DFT results

formula & symmetry & theory & remark & ΔH_mix relative to CdZnPbO₄ (Pmma) and CdZnGeO₄ (Pmma) [meV/atom] \\
\hline
Cd₂Zn₂PbGeO₈ & #25 & HSE06 & doubtful: it includes the strain energy of another functional's geometry & 19.24 \\